Computed values

## WZ AlAs
GFN1-xTB (tight binding) results
bulk modulus K: 67 GPa
experiment: AlAs (zincblende, F-43m): bulk modulus 77 GPa

## SnPbSeS (P4/mmm)
PET-OMat-S (machine-learned potential) results
formation energy per atom: -0.48 eV atom⁻¹

## ordered RbLiSe0.5S0.5 (P21/m), 4/4 SL
DFT (PBEsol) results
atomic volume: 24.4 Å3/atom

## WTe2, sheet, bilayer, one layer rotated by 180°, Te directly above W
r2SCAN meta-GGA results
conduction band minimum below the vacuum level: 3.61 eV

## CoNiGe4 (R-3m)
MACE-MPA-0 (machine-learned potential) results
atomic volume: 15.5 Å3/atom

## WN (P63/mmc)
DFT (PBE) results
formation energy per atom: -0.17 eV atom⁻¹
experiment: WN (δ, WC-type, P-6m2): formation enthalpy -24.5 kJ/mol, or -0.127 eV/atom (298 K)

## cubic SrTiO3 (Pm-3m)
DFT-LDA results
calculated band-gap energy: 1.85 eV
experiment: band gap 3.3 eV (perovskite)

## VS2, sheet
PBE+D3(BJ) results
work function Φ: 5.89 eV

## NaLiBi2Te4 (Pmma), 2 + 2 superlattice
DFT (PBEsol) results
remark: doubtful: differences from other cells or methods may come from unequal k-meshes, smearings or other settings
directional harmonic mean hole mass ⟨1/mh*⟩⁻¹: 0.543 m_e

## ordered In0.5Ga0.5P0.5Sb0.25As0.25 (Pmm2), 1/1 SL
MACE-MPA-0 (machine-learned potential) results
Debye characteristic temperature from elastic data: 258.4 K

## ordered Ta0.5Nb1.5CN (Pmm2), 2/2 SL
DFT (PBE) results
DOS near EF (about ±0.4 eV): 0.400 states/eV per atom

## Nb2MoWS2Se6 (Pmm2), 1 + 1 superlattice
r2SCAN meta-GGA results
DOS near EF (about ±0.4 eV): 0.410 states/eV per atom

## InS, sheet, 2L, θ = 180°, S-over-hollow registry
r2SCAN+D3(BJ) results
ionisation energy: 6.34 eV

## VTeSe, sheet, 2L, θ = 180°, Se-over-hollow registry
PBE+D3(BJ) results
net spin moment: 0.30 μB per atom

## ordered In0.75Ga0.25As0.5P0.5 (Pm), 2/2 SL
PBE+D3(BJ) results
remark: doubtful: the gap is so narrow that the bands may be crossed or inverted
calculated band-gap energy: 0.03 eV

## HfTiBC (Pmc21), 1 + 1 superlattice
DFT (PBE) results
remark: doubtful: it includes the strain energy of another functional's geometry
formation energy per atom: -0.61 eV atom⁻¹